wurtzite AlN (P63mc), lithium-yttrium pair (Li_Al–Y_Al), charge -2, atom: Li with 4 N at 1.99 to 2.12 Å, part of the defect
functional: DFT-r2SCAN
ground-state Bader charge of Li: 0.83 e

Li substituting for Ti in amorphous Ti38B25N37, averaged over the different sites
functional: DFT-r2SCAN
remark: a learned potential made the glass
Bader partial charge of lithium: 0.88 e
volume enclosed by the zero-flux surfaces around Li: 3.0 Å³
Li magnetic moment: 0 μ_B
nearest-neighbor distance of Li: 2.00 Å